Relaxed structures from a DFT study of the aqueous cleavage of the Si-O bond of Si(OH)3-OSiH3 (a cluster model of SiO2) by H3PO4; no further explicit waters

They can include metastable forms and fragments. Learned potentials proposed many of the starting structures.

The reactants' complex (9 H, 8 O, 1 P and 2 Si atoms, singlet), relaxed in B3LYP-D4 in a continuum of water:
20
pbc="F F F"
O 0.962 1.55 -0.333
Si 0.139 1.279 1.064
O 0.245 2.515 2.115
O 0.88 -0.089 1.598
O -1.435 1.066 0.817
Si -2.723 0.155 0.324
O 1.928 -0.39 -1.918
P 1.31 -1.779 -1.497
O 1.692 -2.073 -0.003
O -0.261 -1.551 -1.387
O 1.747 -2.851 -2.406
H 0.726 2.318 -0.877
H 1.119 2.829 2.395
H 0.644 -0.445 2.47
H -2.801 0.169 -1.154
H -2.572 -1.232 0.819
H -3.94 0.768 0.899
H 1.618 0.385 -1.371
H 1.417 -1.371 0.653
H -0.695 -1.253 -2.206

The products' complex (9 H, 8 O, 1 P and 2 Si atoms, singlet), relaxed in B3LYP-D4 in a continuum of water:
20
pbc="F F F"
O 2.96 -1.912 -0.313
Si 1.805 -0.871 0.13
O 2.36 0.043 1.351
O 0.45 -1.716 0.483
O -1.954 -0.653 -0.187
Si -3.006 -0.124 0.998
O 1.242 2.066 -2.692
P 0.558 1.343 -1.609
O 0.308 2.18 -0.282
O -0.869 0.856 -2.001
O 1.364 0.066 -1.151
H -1.352 0.279 -1.32
H 1.824 0.772 1.701
H 0.447 -2.357 1.211
H -3.642 -1.283 1.668
H -2.284 0.692 2.004
H -4.018 0.692 0.296
H 3.877 -1.619 -0.425
H 1.073 2.69 0.039
H -1.143 -1.145 0.096

An intermediate (9 H, 8 O, 1 P and 2 Si atoms, singlet), relaxed in B3LYP-D4 in a continuum of water:
20
pbc="F F F"
O 0.957 1.028 0.299
Si 0.432 -0.488 -0.08
O 1.517 -1.713 -0.255
O -1.162 -0.864 0.184
O 0.743 -0.762 1.891
Si 1.08 0.453 3.046
O 0.194 -0.226 -1.791
P -0.966 0.283 -2.681
O -1.114 1.794 -2.189
O -2.275 -0.481 -2.216
O -0.764 0.147 -4.135
H 0.877 1.704 -0.39
H 1.657 -2.002 -1.169
H -1.467 -1.012 1.09
H -0.006 1.446 2.995
H 2.405 1.044 2.788
H 1.078 -0.272 4.336
H 0.83 -1.69 2.173
H -1.799 2.311 -2.647
H -2.217 -0.701 -1.251
